Simulation summary

compound	case	theory	remark	r_min(Ti–Si) measured from the solute [Å]	r_min(Ti–Co) measured from the solute [Å]	r_min(Ti–C) measured from the solute [Å]	q_Bader of the Ti solute [e]	site volume of the Ti solute from Voronoi tessellation [Å^3]
substitutional Ti on the Co site at the coincidence-site-lattice interface between Si-terminated CoSi₂(111) and bilayer graphene	most stable site, solute coverage 1 atom/1.10 nm², coincidence of 3:7 surface cells, twist angle 10.9°, in-plane strain in graphene of 0.1% and 0.1%	r2SCAN+rVV10	an idealized interface, with no sites tried inside the graphene; a lower, rearranged form isn't counted	2.55	3.34	3.49	1.25	18.8